DFT results

* I4/mcm BaTe₂(112)/P-4m2 HgCdTe₂(001) [zincblende (100)] interface: r²SCAN+rVV10 with HSE06 band edges VBM of the film relative to the substrate 0.51 eV, CBM of the film relative to the substrate 1.16 eV
* I-42d AgAlS₂(110)/I-42d MgSiAs₂(110) interface: r²SCAN+rVV10 with dielectric-dependent hybrid r²SCAN band edges (remark: not checked against measurements) VBM of the film relative to the substrate -1.40 eV, CBM of the film relative to the substrate 0.43 eV
* Pmc2₁ AlInN₂(010) [wurtzite (10-10)]/Pnma Li₃PO₄(101) interface: r²SCAN+rVV10 with HSE06 band edges VBM of the film relative to the substrate 2.31 eV, CBM of the film relative to the substrate -3.14 eV
* Pnma LaInO₃(110)/P6₃/mmc MoSe₂(0001) interface: r²SCAN+rVV10 with HSE06 band edges VBM of the film relative to the substrate -0.83 eV, CBM of the film relative to the substrate 2.12 eV